formula  symmetry  case  functional  result
interstitial N at the Σ7 (321)[-111] symmetric tilt grain boundary in CsCl-type NiAl  -  1.09 solute atoms per nm²  DFT (r2SCAN)  shortest nitrogen-aluminum distance 1.94 angstrom; shortest nitrogen-nickel distance 1.98 angstrom; Q_Bader of solute N -2.31 e; Δδ_n (normal expansion, relative to clean GB) 0.06 angstrom
Nb2N  P-31m  Co on N's site, the lowest of the inequivalent sites  DFT (r2SCAN)  q_Bader(Co) -1.57 e; μ(Co) 0.0 Bohr magnetons; V_rel 11.4 Å^3; shortest cobalt-niobium distance 2.34 angstrom